First-principles data

| Compound | Case | Theory | Remark | Result |
|---|---|---|---|---|
| diamond (C) | yttrium substitutional (Y_C), charge +2, spin 3/2, about C3v symmetry, nucleus: C with 4 C at 1.52 to 1.55 Å, 2.21 Å from the atom with the most spin, mean of 3 alike | DFT-HSE06 | the ground state is unsure | isotropic ¹³C hyperfine coupling constant 8.80 MHz; ¹³C anisotropic hyperfine parameter b (A∥ = a + 2b) 1.61 MHz; atomic spin population (Voronoi partitioning) 0.035 electrons; site-projected net spin of s character (PAW sphere) 0.004 electrons; p contribution to the site's PAW-sphere spin magnetisation 0.020 electrons |
| otherwise clean GaAs(111)A 2×2 surface | reaction PH3(g) + Cl* → PH2* + HCl(g) (exchange with a surface group; the molecule's H atom bonds to the surface group's Cl atom, and the rest of the molecule stays on the surface) at a surface Ga atom, neighbouring As capped by H, 1.66 nm² simulation cell | r²SCAN+rVV10 | the saddle may be that of another motion | difference in zero-point energy between the transition state and the adsorbed state -0.09 eV; ZPE correction to the transition state energy, referenced to the separated reactants -0.02 eV |